Computed values

With r2SCAN meta-GGA, we obtain for Mo2GeAs in P-6m2 a net magnetic moment of 0.00 μB/atom. With HSE06 hybrid DFT, we obtain for Sr2TiTa2WO12 in P3 (remark: without LO-TO splitting) a highest zone-center phonon frequency of 850 cm-1.